Relaxed structures from a DFT study of these cases:
- a 2-atom Sn cluster on θ-TaN(0001), with a full layer of NH in the places of the next N
- a single Sn adatom on θ-TaN(0001), with a full layer of NH in the places of the next N
- a 3-atom Sn cluster on θ-TaN(0001), with a full layer of NH in the places of the next N
- a 4-atom Sn cluster on θ-TaN(0001), with a full layer of NH in the places of the next N

They can include metastable forms and reference structures, such as a clean host or a free molecule. Learned potentials proposed many of the starting structures, and made any amorphous part.

A slab (H12N48Sn2Ta48, net moment 5.2 μB), relaxed in r2SCAN+rVV10 with the first 36 atoms held:
110
Lattice="10.1499 0 0 -5.0749 8.79 0 0 0 29.4" pbc="T T F"
Ta 0 0 2
Ta 5.075 0 2
Ta 2.537 1.465 2
Ta 7.612 1.465 2
Ta 0 2.93 2
Ta 5.075 2.93 2
Ta -2.538 4.395 2
Ta 2.537 4.395 2
Ta 0 5.86 2
Ta 5.075 5.86 2
Ta -2.538 7.325 2
Ta 2.537 7.325 2
N 3.383 0 3.44
N 8.458 0 3.44
N 0.846 1.465 3.44
N 5.921 1.465 3.44
N -1.692 2.93 3.44
N 3.383 2.93 3.44
N 0.846 4.395 3.44
N 5.921 4.395 3.44
N -1.692 5.86 3.44
N 3.383 5.86 3.44
N -4.229 7.325 3.44
N 0.846 7.325 3.44
Ta 0 0 4.88
Ta 5.075 0 4.88
Ta 2.537 1.465 4.88
Ta 7.612 1.465 4.88
Ta 0 2.93 4.88
Ta 5.075 2.93 4.88
Ta -2.538 4.395 4.88
Ta 2.537 4.395 4.88
Ta 0 5.86 4.88
Ta 5.075 5.86 4.88
Ta -2.538 7.325 4.88
Ta 2.537 7.325 4.88
N 3.383 0 6.314
N 8.459 0.001 6.315
N 0.844 1.465 6.315
N 5.921 1.465 6.316
N -1.691 2.929 6.315
N 3.383 2.93 6.314
N 0.845 4.394 6.316
N 5.92 4.395 6.314
N -1.692 5.86 6.314
N 3.383 5.86 6.314
N -4.23 7.326 6.316
N 0.845 7.325 6.314
Ta -0.002 0.002 7.772
Ta 5.077 -0.001 7.769
Ta 2.537 1.465 7.768
Ta 7.615 1.465 7.772
Ta -0.001 2.928 7.772
Ta 5.077 2.93 7.769
Ta -2.538 4.395 7.768
Ta 2.537 4.393 7.769
Ta -0.002 5.858 7.769
Ta 5.073 5.862 7.769
Ta -2.538 7.327 7.769
Ta 2.537 7.325 7.768
N 3.385 0.005 9.177
N 8.459 0.002 9.183
N 0.844 1.465 9.183
N 5.935 1.465 9.184
N -1.691 2.928 9.183
N 3.386 2.924 9.177
N 0.839 4.383 9.184
N 5.924 4.4 9.177
N -1.698 5.859 9.177
N 3.376 5.861 9.177
N -4.236 7.337 9.184
N 0.85 7.319 9.177
Ta 5.08 0 10.64
Ta 2.545 1.465 10.626
Ta 5.08 2.929 10.64
Ta -2.541 4.402 10.626
Ta 2.533 4.392 10.64
Ta -0.001 5.855 10.64
Ta 5.072 5.864 10.64
Ta -2.541 7.329 10.64
Ta 2.533 7.317 10.626
Ta 7.591 1.465 10.652
Ta 0.01 2.949 10.652
Ta -5.065 8.772 10.652
N 3.381 0.001 11.878
N 5.903 1.465 11.884
N 3.381 2.93 11.877
N 0.854 4.409 11.885
N 5.922 4.394 11.878
N -1.691 5.858 11.877
N 3.384 5.862 11.878
N -4.221 7.31 11.884
N 0.847 7.327 11.878
N 8.48 0.038 12.034
N 0.802 1.464 12.033
N 8.479 2.891 12.034
H 1.586 1.46 12.695
H 8.082 3.568 12.695
H 3.013 8.149 12.695
H 5.885 1.465 12.897
H 3.427 2.953 12.889
H 0.864 4.427 12.898
H 5.879 4.425 12.889
H 3.377 5.81 12.889
H -1.695 5.91 12.889
H -4.212 7.295 12.897
H 0.805 7.295 12.889
H -1.646 8.769 12.889
Sn -0.845 1.466 13.398
Sn -0.806 1.481 16.213

A slab (H12N48Sn2Ta48, net moment 2 μB), relaxed in RPBE with the first 36 atoms held:
110
Lattice="10.1499 0 0 -5.0749 8.79 0 0 0 29.4" pbc="T T F"
Ta 0 0 2
Ta 5.075 0 2
Ta 2.537 1.465 2
Ta 7.612 1.465 2
Ta 0 2.93 2
Ta 5.075 2.93 2
Ta -2.538 4.395 2
Ta 2.537 4.395 2
Ta 0 5.86 2
Ta 5.075 5.86 2
Ta -2.538 7.325 2
Ta 2.537 7.325 2
N 3.383 0 3.44
N 8.458 0 3.44
N 0.846 1.465 3.44
N 5.921 1.465 3.44
N -1.692 2.93 3.44
N 3.383 2.93 3.44
N 0.846 4.395 3.44
N 5.921 4.395 3.44
N -1.692 5.86 3.44
N 3.383 5.86 3.44
N -4.229 7.325 3.44
N 0.846 7.325 3.44
Ta 0 0 4.88
Ta 5.075 0 4.88
Ta 2.537 1.465 4.88
Ta 7.612 1.465 4.88
Ta 0 2.93 4.88
Ta 5.075 2.93 4.88
Ta -2.538 4.395 4.88
Ta 2.537 4.395 4.88
Ta 0 5.86 4.88
Ta 5.075 5.86 4.88
Ta -2.538 7.325 4.88
Ta 2.537 7.325 4.88
N 3.383 0 6.335
N 8.459 0.001 6.337
N 0.845 1.465 6.337
N 5.921 1.465 6.338
N -1.691 2.929 6.337
N 3.383 2.93 6.335
N 0.845 4.394 6.338
N 5.92 4.395 6.335
N -1.692 5.86 6.335
N 3.383 5.86 6.335
N -4.23 7.326 6.338
N 0.845 7.325 6.335
Ta -0.001 0.002 7.818
Ta 5.077 0 7.812
Ta 2.537 1.465 7.812
Ta 7.615 1.465 7.818
Ta -0.001 2.928 7.818
Ta 5.077 2.93 7.812
Ta -2.538 4.395 7.812
Ta 2.536 4.393 7.812
Ta -0.001 5.858 7.812
Ta 5.073 5.862 7.812
Ta -2.538 7.327 7.812
Ta 2.537 7.325 7.812
N 3.386 0.006 9.241
N 8.459 0.002 9.249
N 0.843 1.465 9.249
N 5.935 1.465 9.25
N -1.691 2.928 9.249
N 3.386 2.924 9.241
N 0.838 4.382 9.25
N 5.924 4.4 9.241
N -1.698 5.859 9.241
N 3.377 5.861 9.241
N -4.237 7.338 9.25
N 0.849 7.32 9.241
Ta 5.079 0 10.725
Ta 2.545 1.465 10.713
Ta 7.593 1.465 10.746
Ta 0.009 2.946 10.747
Ta 5.079 2.93 10.725
Ta -2.542 4.402 10.713
Ta 2.536 4.391 10.725
Ta -0.003 5.857 10.725
Ta 5.072 5.863 10.725
Ta -2.539 7.329 10.725
Ta 2.533 7.318 10.713
Ta -5.066 8.774 10.747
N 3.381 0.001 11.987
N 5.902 1.465 11.993
N 3.381 2.929 11.987
N 0.855 4.412 11.993
N 5.922 4.394 11.987
N -1.692 5.858 11.987
N 3.383 5.862 11.987
N -4.22 7.308 11.993
N 0.847 7.326 11.987
N 8.48 0.041 12.155
N 0.8 1.465 12.154
N 8.48 2.89 12.154
H 1.6 1.465 12.804
H 8.08 3.583 12.803
H 3.004 8.137 12.803
H 5.878 1.465 13.011
H 3.43 2.951 13.004
H 0.866 4.431 13.011
H 5.878 4.426 13.004
H 3.377 5.808 13.004
H -1.698 5.912 13.004
H -4.208 7.288 13.011
H 0.803 7.293 13.004
H -1.644 8.769 13.004
Sn -0.846 1.465 13.581
Sn -0.834 1.484 16.473

A slab (H12N48Sn3Ta48), relaxed in PBEsol with the first 36 atoms held:
111
Lattice="10.1499 0 0 -5.0749 8.79 0 0 0 29.4" pbc="T T F"
Ta 0 0 2
Ta 5.075 0 2
Ta 2.537 1.465 2
Ta 7.612 1.465 2
Ta 0 2.93 2
Ta 5.075 2.93 2
Ta -2.538 4.395 2
Ta 2.537 4.395 2
Ta 0 5.86 2
Ta 5.075 5.86 2
Ta -2.538 7.325 2
Ta 2.537 7.325 2
N 3.383 0 3.44
N 8.458 0 3.44
N 0.846 1.465 3.44
N 5.921 1.465 3.44
N -1.692 2.93 3.44
N 3.383 2.93 3.44
N 0.846 4.395 3.44
N 5.921 4.395 3.44
N -1.692 5.86 3.44
N 3.383 5.86 3.44
N -4.229 7.325 3.44
N 0.846 7.325 3.44
Ta 0 0 4.88
Ta 5.075 0 4.88
Ta 2.537 1.465 4.88
Ta 7.612 1.465 4.88
Ta 0 2.93 4.88
Ta 5.075 2.93 4.88
Ta -2.538 4.395 4.88
Ta 2.537 4.395 4.88
Ta 0 5.86 4.88
Ta 5.075 5.86 4.88
Ta -2.538 7.325 4.88
Ta 2.537 7.325 4.88
N 8.458 0.001 6.31
N 0.845 1.465 6.31
N 5.922 1.465 6.309
N -1.692 2.93 6.31
N 3.383 2.93 6.308
N 0.846 4.395 6.31
N 5.921 4.396 6.31
N -1.692 5.86 6.31
N 3.383 5.86 6.31
N -4.229 7.325 6.31
N 0.846 7.325 6.309
N -1.692 8.789 6.309
Ta 0.001 0.001 7.757
Ta 2.539 1.464 7.755
Ta 7.612 1.463 7.761
Ta -0.001 2.931 7.757
Ta 5.075 2.928 7.755
Ta 2.536 4.397 7.758
Ta 7.611 4.394 7.757
Ta -0.002 5.86 7.758
Ta 5.075 5.862 7.757
Ta -2.536 7.324 7.761
Ta 2.539 7.327 7.758
Ta 0.001 8.789 7.753
N 8.459 0.007 9.168
N 0.855 1.468 9.163
N 5.924 1.46 9.164
N 3.385 2.926 9.163
N 8.446 2.92 9.17
N 0.839 4.401 9.16
N 5.913 4.388 9.163
N -1.698 5.863 9.168
N 3.381 5.868 9.16
N -4.215 7.33 9.17
N 0.845 7.325 9.159
N -1.689 8.784 9.164
Ta 0.012 0.015 10.607
Ta 2.536 1.459 10.609
Ta 7.621 1.479 10.644
Ta -0.006 2.931 10.617
Ta 5.08 2.928 10.609
Ta 2.537 4.395 10.612
Ta 7.593 4.392 10.607
Ta -0.006 5.857 10.622
Ta 5.077 5.865 10.616
Ta -2.554 7.324 10.645
Ta 2.542 7.328 10.622
Ta 0 8.789 10.596
N 0.858 4.381 11.841
N 3.388 5.842 11.841
N 0.852 1.468 11.852
N 3.391 2.917 11.859
N -1.675 2.966 11.863
N 5.914 4.391 11.852
N 0.878 7.269 11.909
N 5.88 7.328 11.863
N 5.927 1.387 11.975
N -1.646 5.877 11.978
N -1.629 8.746 11.975
N 3.346 8.759 11.978
H 0.433 8.041 12.494
H 3.239 0.731 12.638
H 5.36 1.964 12.632
H -1.805 5.084 12.632
H 4.11 8.501 12.633
H 0.837 1.507 12.873
H -1.654 2.917 12.892
H 3.311 3.056 12.869
H 0.857 4.398 12.869
H 5.891 4.426 12.874
H 3.376 5.854 12.869
H 5.913 7.286 12.892
Sn 7.261 0.786 13.777
Sn -1.775 7.287 13.778
Sn 1.141 6.811 14.155

A slab (H12N48Sn3Ta48), relaxed in PBEsol with the first 36 atoms held:
111
Lattice="10.1499 0 0 -5.0749 8.79 0 0 0 29.4" pbc="T T F"
Ta 0 0 2
Ta 5.075 0 2
Ta 2.537 1.465 2
Ta 7.612 1.465 2
Ta 0 2.93 2
Ta 5.075 2.93 2
Ta -2.538 4.395 2
Ta 2.537 4.395 2
Ta 0 5.86 2
Ta 5.075 5.86 2
Ta -2.538 7.325 2
Ta 2.537 7.325 2
N 3.383 0 3.44
N 8.458 0 3.44
N 0.846 1.465 3.44
N 5.921 1.465 3.44
N -1.692 2.93 3.44
N 3.383 2.93 3.44
N 0.846 4.395 3.44
N 5.921 4.395 3.44
N -1.692 5.86 3.44
N 3.383 5.86 3.44
N -4.229 7.325 3.44
N 0.846 7.325 3.44
Ta 0 0 4.88
Ta 5.075 0 4.88
Ta 2.537 1.465 4.88
Ta 7.612 1.465 4.88
Ta 0 2.93 4.88
Ta 5.075 2.93 4.88
Ta -2.538 4.395 4.88
Ta 2.537 4.395 4.88
Ta 0 5.86 4.88
Ta 5.075 5.86 4.88
Ta -2.538 7.325 4.88
Ta 2.537 7.325 4.88
N 3.383 -0.001 6.308
N 8.458 0.001 6.308
N 0.845 1.464 6.308
N 5.92 1.467 6.31
N -1.692 2.93 6.307
N 3.384 2.931 6.308
N 0.847 4.395 6.308
N 5.92 4.395 6.309
N -1.692 5.86 6.307
N 3.384 5.859 6.308
N 0.845 7.326 6.308
N 5.92 7.323 6.31
Ta 5.075 0.005 7.757
Ta 2.538 1.466 7.755
Ta 7.612 1.467 7.758
Ta 0.003 2.928 7.753
Ta 5.074 2.933 7.761
Ta -2.536 4.395 7.756
Ta 2.54 4.395 7.76
Ta 0.003 5.862 7.753
Ta 5.074 5.857 7.761
Ta -2.538 7.323 7.758
Ta 2.539 7.324 7.755
Ta 5.075 8.785 7.757
N 3.379 0.004 9.159
N 0.85 1.454 9.156
N 5.917 1.475 9.162
N -1.686 2.929 9.154
N 3.376 2.934 9.166
N 0.856 4.395 9.158
N 5.921 4.395 9.163
N -1.686 5.862 9.154
N 3.376 5.856 9.167
N 0.85 7.337 9.155
N 5.916 7.315 9.163
N 3.379 8.787 9.159
Ta 5.072 0.018 10.619
Ta 2.526 1.456 10.603
Ta 7.611 1.466 10.616
Ta 0.016 2.919 10.607
Ta 5.072 2.932 10.629
Ta -2.526 4.395 10.608
Ta 2.52 4.395 10.636
Ta 0.017 5.871 10.607
Ta 5.072 5.859 10.63
Ta -2.538 7.324 10.616
Ta 2.527 7.335 10.604
Ta 5.071 8.772 10.621
N 0.84 1.462 11.843
N -1.686 2.93 11.836
N 0.799 4.394 11.825
N 5.948 4.396 11.842
N -1.685 5.86 11.836
N 0.84 7.329 11.841
N 8.458 0.002 11.853
N 5.933 1.467 11.851
N -4.217 7.324 11.852
N -1.691 8.788 11.852
N 3.423 2.964 11.982
N 3.423 5.823 11.989
H 3.088 2.204 12.621
H 3.078 6.587 12.621
H 8.447 0.067 12.873
H 0.816 1.496 12.874
H 5.936 1.458 12.873
H -1.635 2.956 12.858
H 0.726 4.386 12.866
H 6.069 4.393 12.864
H -1.632 5.836 12.859
H -4.211 7.33 12.873
H 0.807 7.303 12.874
H -1.698 8.722 12.872
Sn 3.639 4.391 13.697
Sn 1.119 5.777 15.133
Sn 1.23 3.09 15.208

A slab (H12N48Sn3Ta48), relaxed in PBEsol with the first 36 atoms held:
111
Lattice="10.1499 0 0 -5.0749 8.79 0 0 0 29.4" pbc="T T F"
Ta 0 0 2
Ta 5.075 0 2
Ta 2.537 1.465 2
Ta 7.612 1.465 2
Ta 0 2.93 2
Ta 5.075 2.93 2
Ta -2.538 4.395 2
Ta 2.537 4.395 2
Ta 0 5.86 2
Ta 5.075 5.86 2
Ta -2.538 7.325 2
Ta 2.537 7.325 2
N 3.383 0 3.44
N 8.458 0 3.44
N 0.846 1.465 3.44
N 5.921 1.465 3.44
N -1.692 2.93 3.44
N 3.383 2.93 3.44
N 0.846 4.395 3.44
N 5.921 4.395 3.44
N -1.692 5.86 3.44
N 3.383 5.86 3.44
N -4.229 7.325 3.44
N 0.846 7.325 3.44
Ta 0 0 4.88
Ta 5.075 0 4.88
Ta 2.537 1.465 4.88
Ta 7.612 1.465 4.88
Ta 0 2.93 4.88
Ta 5.075 2.93 4.88
Ta -2.538 4.395 4.88
Ta 2.537 4.395 4.88
Ta 0 5.86 4.88
Ta 5.075 5.86 4.88
Ta -2.538 7.325 4.88
Ta 2.537 7.325 4.88
N 8.458 0 6.309
N 0.845 1.465 6.309
N 5.92 1.464 6.309
N -1.692 2.93 6.308
N 3.382 2.93 6.308
N 0.845 4.397 6.31
N 5.921 4.395 6.308
N -1.691 5.861 6.311
N 3.383 5.86 6.308
N -4.228 7.325 6.31
N 0.846 7.324 6.31
N -1.692 8.789 6.309
Ta 0.003 0.001 7.757
Ta 2.536 1.465 7.755
Ta 7.612 1.463 7.756
Ta -0.002 2.934 7.757
Ta 5.073 2.927 7.755
Ta -2.537 4.396 7.756
Ta 2.536 4.397 7.758
Ta 0 5.864 7.765
Ta 5.077 5.859 7.755
Ta -2.535 7.325 7.761
Ta 2.541 7.324 7.759
Ta 0 8.786 7.755
N 0.849 1.476 9.159
N 5.913 1.452 9.158
N 3.375 2.927 9.159
N 8.45 2.931 9.158
N 0.836 4.411 9.167
N 5.923 4.384 9.157
N -1.689 5.868 9.175
N 3.388 5.86 9.156
N -4.21 7.325 9.168
N 0.847 7.325 9.168
N -1.697 8.785 9.167
N 3.387 8.787 9.159
Ta 0.006 0.009 10.614
Ta 2.521 1.468 10.604
Ta 7.609 1.459 10.613
Ta -0.01 2.943 10.611
Ta 5.067 2.913 10.613
Ta 2.534 4.398 10.614
Ta 7.598 4.391 10.6
Ta 5.087 5.85 10.607
Ta -2.56 7.324 10.638
Ta 2.561 7.325 10.621
Ta -0.002 8.788 10.601
Ta 0.005 5.877 10.651
N 0.84 1.473 11.847
N 5.917 4.383 11.841
N 3.406 5.846 11.837
N 8.465 0.006 11.85
N 5.927 1.457 11.856
N -1.696 2.936 11.851
N 3.381 2.921 11.855
N 0.861 4.38 11.863
N 5.873 7.325 11.87
N -1.65 5.852 11.969
N 0.928 7.308 12.002
N -1.616 8.776 11.984
H 0.736 8.222 12.499
H 3.297 0.813 12.599
H -1.755 5.072 12.647
H 0.808 1.484 12.868
H 5.916 1.532 12.876
H 8.446 2.848 12.869
H 3.364 3.029 12.871
H 0.828 4.223 12.876
H 5.894 4.39 12.863
H 3.432 5.841 12.864
H 5.678 7.319 12.878
H 3.378 8.782 12.873
Sn -1.912 7.318 13.6
Sn 1.245 6.512 14.078
Sn -0.757 6.88 16.024

A slab (H12N48Sn3Ta48, net moment 3.8 μB), relaxed in r2SCAN+rVV10 with the first 36 atoms held:
111
Lattice="10.1499 0 0 -5.0749 8.79 0 0 0 29.4" pbc="T T F"
Ta 0 0 2
Ta 5.075 0 2
Ta 2.537 1.465 2
Ta 7.612 1.465 2
Ta 0 2.93 2
Ta 5.075 2.93 2
Ta -2.538 4.395 2
Ta 2.537 4.395 2
Ta 0 5.86 2
Ta 5.075 5.86 2
Ta -2.538 7.325 2
Ta 2.537 7.325 2
N 3.383 0 3.44
N 8.458 0 3.44
N 0.846 1.465 3.44
N 5.921 1.465 3.44
N -1.692 2.93 3.44
N 3.383 2.93 3.44
N 0.846 4.395 3.44
N 5.921 4.395 3.44
N -1.692 5.86 3.44
N 3.383 5.86 3.44
N -4.229 7.325 3.44
N 0.846 7.325 3.44
Ta 0 0 4.88
Ta 5.075 0 4.88
Ta 2.537 1.465 4.88
Ta 7.612 1.465 4.88
Ta 0 2.93 4.88
Ta 5.075 2.93 4.88
Ta -2.538 4.395 4.88
Ta 2.537 4.395 4.88
Ta 0 5.86 4.88
Ta 5.075 5.86 4.88
Ta -2.538 7.325 4.88
Ta 2.537 7.325 4.88
N 8.458 0.001 6.316
N 0.845 1.465 6.315
N 5.921 1.465 6.315
N -1.692 2.929 6.316
N 3.383 2.93 6.314
N 0.845 4.395 6.315
N 5.92 4.395 6.315
N -1.692 5.86 6.316
N 3.383 5.86 6.315
N -4.229 7.325 6.316
N 0.846 7.325 6.315
N -1.692 8.789 6.315
Ta 0.001 0.001 7.768
Ta 2.539 1.464 7.767
Ta 7.612 1.463 7.772
Ta -0.001 2.931 7.768
Ta 5.075 2.928 7.767
Ta 2.536 4.398 7.769
Ta 7.611 4.394 7.768
Ta -0.002 5.86 7.771
Ta 5.074 5.862 7.768
Ta -2.536 7.324 7.772
Ta 2.538 7.326 7.771
Ta 0.001 8.788 7.766
N 8.458 0.006 9.186
N 0.856 1.467 9.179
N 5.924 1.458 9.182
N 3.385 2.926 9.181
N 8.446 2.921 9.185
N 0.839 4.402 9.177
N 5.914 4.387 9.179
N -1.697 5.863 9.186
N 3.381 5.869 9.177
N -4.215 7.331 9.185
N 0.845 7.326 9.179
N -1.688 8.784 9.182
Ta 0.013 0.017 10.631
Ta 5.074 0.001 10.626
Ta 2.536 1.459 10.634
Ta -0.007 2.93 10.637
Ta 5.08 2.928 10.634
Ta 2.536 4.397 10.636
Ta 7.591 4.392 10.631
Ta -0.008 5.857 10.65
Ta 5.078 5.866 10.637
Ta 2.544 7.33 10.65
Ta 7.621 1.48 10.666
Ta -2.555 7.325 10.666
N 0.852 1.471 11.879
N 3.389 2.919 11.886
N -1.671 2.968 11.885
N 0.858 4.376 11.865
N 5.912 4.393 11.879
N 3.394 5.84 11.866
N 0.881 7.263 11.947
N 5.877 7.327 11.885
N 5.936 1.385 12.022
N -1.648 5.883 12.021
N -1.631 8.737 12.022
N 3.341 8.764 12.021
H 0.442 8.024 12.514
H 3.224 0.725 12.657
H 5.372 1.97 12.654
H -1.811 5.09 12.652
H 4.109 8.508 12.653
H 0.833 1.513 12.892
H -1.631 2.942 12.902
H 3.314 3.049 12.889
H 0.856 4.358 12.882
H 5.886 4.43 12.892
H 3.41 5.833 12.882
H 5.879 7.278 12.902
Sn 7.263 0.789 13.81
Sn -1.778 7.287 13.81
Sn 1.145 6.805 14.187

A slab (H12N48Sn3Ta48), relaxed in RPBE with the first 36 atoms held:
111
Lattice="10.1499 0 0 -5.0749 8.79 0 0 0 29.4" pbc="T T F"
Ta 0 0 2
Ta 5.075 0 2
Ta 2.537 1.465 2
Ta 7.612 1.465 2
Ta 0 2.93 2
Ta 5.075 2.93 2
Ta -2.538 4.395 2
Ta 2.537 4.395 2
Ta 0 5.86 2
Ta 5.075 5.86 2
Ta -2.538 7.325 2
Ta 2.537 7.325 2
N 3.383 0 3.44
N 8.458 0 3.44
N 0.846 1.465 3.44
N 5.921 1.465 3.44
N -1.692 2.93 3.44
N 3.383 2.93 3.44
N 0.846 4.395 3.44
N 5.921 4.395 3.44
N -1.692 5.86 3.44
N 3.383 5.86 3.44
N -4.229 7.325 3.44
N 0.846 7.325 3.44
Ta 0 0 4.88
Ta 5.075 0 4.88
Ta 2.537 1.465 4.88
Ta 7.612 1.465 4.88
Ta 0 2.93 4.88
Ta 5.075 2.93 4.88
Ta -2.538 4.395 4.88
Ta 2.537 4.395 4.88
Ta 0 5.86 4.88
Ta 5.075 5.86 4.88
Ta -2.538 7.325 4.88
Ta 2.537 7.325 4.88
N 8.457 0.001 6.338
N 0.845 1.465 6.337
N 5.921 1.464 6.337
N -1.692 2.929 6.338
N 3.383 2.93 6.335
N 0.845 4.395 6.337
N 5.921 4.395 6.337
N -1.692 5.861 6.338
N 3.383 5.86 6.337
N -4.229 7.325 6.338
N 0.846 7.325 6.338
N -1.692 8.789 6.337
Ta 0.001 0.001 7.812
Ta 2.539 1.464 7.81
Ta 7.612 1.463 7.818
Ta -0.001 2.931 7.811
Ta 5.075 2.927 7.81
Ta 2.536 4.397 7.812
Ta 7.611 4.395 7.812
Ta -0.002 5.86 7.817
Ta 5.074 5.861 7.811
Ta -2.536 7.324 7.818
Ta 2.538 7.326 7.817
Ta 0.001 8.788 7.813
N 0.855 1.467 9.243
N 5.924 1.457 9.248
N 3.386 2.925 9.243
N 0.839 4.402 9.242
N 5.914 4.388 9.243
N 3.381 5.869 9.242
N 0.845 7.327 9.247
N -1.687 8.783 9.248
N 8.457 0.006 9.251
N 8.446 2.921 9.252
N -1.697 5.864 9.251
N -4.215 7.331 9.252
Ta 0.01 0.016 10.716
Ta 2.537 1.459 10.717
Ta -0.006 2.931 10.721
Ta 5.08 2.928 10.717
Ta 2.537 4.396 10.718
Ta 7.593 4.394 10.716
Ta -0.007 5.86 10.743
Ta 5.077 5.866 10.721
Ta 2.541 7.331 10.744
Ta 0.001 8.788 10.723
Ta 7.619 1.478 10.761
Ta -2.553 7.325 10.761
N 0.852 1.469 11.984
N 3.388 2.921 11.991
N -1.674 2.967 11.994
N 0.859 4.375 11.972
N 5.913 4.391 11.984
N 3.394 5.838 11.972
N 5.879 7.328 11.994
N 5.933 1.39 12.133
N -1.649 5.882 12.134
N 0.887 7.252 12.07
N -1.633 8.742 12.132
N 3.342 8.764 12.134
H 0.451 8.007 12.656
H 3.224 0.732 12.774
H 5.366 1.971 12.772
H -1.817 5.089 12.771
H 4.113 8.513 12.772
H 0.838 1.511 13.001
H -1.641 2.933 13.017
H 3.314 3.049 12.999
H 0.86 4.374 12.994
H 5.884 4.424 13.001
H 3.394 5.837 12.994
H 5.892 7.282 13.017
Sn 7.266 0.798 14.007
Sn -1.788 7.29 14.007
Sn 1.149 6.8 14.424

A slab (H12N48Sn3Ta48, net moment 2.6 μB), relaxed in r2SCAN+rVV10 with the first 36 atoms held:
111
Lattice="10.1499 0 0 -5.0749 8.79 0 0 0 29.4" pbc="T T F"
Ta 0 0 2
Ta 5.075 0 2
Ta 2.537 1.465 2
Ta 7.612 1.465 2
Ta 0 2.93 2
Ta 5.075 2.93 2
Ta -2.538 4.395 2
Ta 2.537 4.395 2
Ta 0 5.86 2
Ta 5.075 5.86 2
Ta -2.538 7.325 2
Ta 2.537 7.325 2
N 3.383 0 3.44
N 8.458 0 3.44
N 0.846 1.465 3.44
N 5.921 1.465 3.44
N -1.692 2.93 3.44
N 3.383 2.93 3.44
N 0.846 4.395 3.44
N 5.921 4.395 3.44
N -1.692 5.86 3.44
N 3.383 5.86 3.44
N -4.229 7.325 3.44
N 0.846 7.325 3.44
Ta 0 0 4.88
Ta 5.075 0 4.88
Ta 2.537 1.465 4.88
Ta 7.612 1.465 4.88
Ta 0 2.93 4.88
Ta 5.075 2.93 4.88
Ta -2.538 4.395 4.88
Ta 2.537 4.395 4.88
Ta 0 5.86 4.88
Ta 5.075 5.86 4.88
Ta -2.538 7.325 4.88
Ta 2.537 7.325 4.88
N 3.383 -0.001 6.315
N 8.458 -0.001 6.314
N 0.845 1.465 6.315
N 5.92 1.464 6.316
N -1.692 2.93 6.314
N 3.382 2.93 6.314
N 0.845 4.397 6.317
N 5.92 4.394 6.314
N -1.691 5.861 6.316
N 3.383 5.86 6.315
N -4.228 7.325 6.317
N 0.846 7.324 6.316
Ta 0.002 0 7.768
Ta 2.536 1.466 7.767
Ta 7.612 1.463 7.768
Ta -0.002 2.934 7.769
Ta 5.073 2.927 7.767
Ta -2.537 4.396 7.768
Ta 2.534 4.397 7.77
Ta -0.001 5.864 7.777
Ta 5.077 5.859 7.766
Ta -2.534 7.325 7.771
Ta 2.54 7.324 7.772
Ta 0 8.786 7.767
N 0.85 1.475 9.179
N 5.913 1.453 9.175
N 3.374 2.926 9.177
N 8.45 2.932 9.177
N 0.836 4.41 9.184
N 5.925 4.384 9.176
N -1.69 5.868 9.188
N 3.386 5.861 9.175
N -4.211 7.325 9.183
N 0.847 7.325 9.185
N -1.695 8.785 9.183
N 3.386 8.785 9.176
Ta 0.011 0.003 10.638
Ta 2.522 1.466 10.629
Ta 7.601 1.46 10.637
Ta -0.009 2.948 10.636
Ta 5.075 2.902 10.638
Ta 2.517 4.398 10.64
Ta 7.599 4.391 10.626
Ta 5.094 5.861 10.627
Ta 2.555 7.327 10.649
Ta -0.002 8.789 10.628
Ta 0.003 5.878 10.677
Ta -2.559 7.325 10.658
N 8.47 0.009 11.876
N 0.836 1.472 11.873
N 5.926 1.459 11.884
N 3.384 2.931 11.877
N 8.454 2.93 11.877
N 0.854 4.384 11.886
N 5.907 4.385 11.865
N 3.415 5.833 11.856
N 5.882 7.325 11.893
N -1.647 5.862 12.024
N -1.616 8.765 12.035
N 0.934 7.295 12.053
H 0.716 8.203 12.514
H 3.292 0.794 12.637
H -1.764 5.065 12.662
H 8.474 0.011 12.89
H 0.797 1.481 12.885
H 5.919 1.539 12.895
H 8.45 2.835 12.886
H 3.375 3.036 12.885
H 0.833 4.256 12.893
H 5.869 4.39 12.877
H 3.476 5.804 12.87
H 5.682 7.316 12.888
Sn -1.834 7.304 13.637
Sn 1.347 6.625 14.159
Sn -0.691 6.935 16.078
